Calculated properties

TlNbB2O6 [Pna21]; DFT-HSE06; calculated direct band gap: 4.88 eV